## α-cristobalite SiO₂(101) surface with 4.9 single silanol groups per nm², band of the bend of OH bonded to Si (the lower in wavenumber of 2 such; one mode per cell) at the reacting site after the step Zn-O-H* + Hf(NMe2)4 → Zn-O-Hf(NMe2)3* + HNMe2 (earlier: ZnMe2 binds at O-H and loses Me as CH4, then H2O replaces the grafted group's Me with OH, releasing CH4), supercell cross-section 1.6 nm²
r2SCAN+rVV10 results
remark: such values missed their lab check in r2SCAN+rVV10; the product may have lower forms
harmonic wavenumber: 1015 cm-1
harmonic wavenumber with D in place of H: 777 cm-1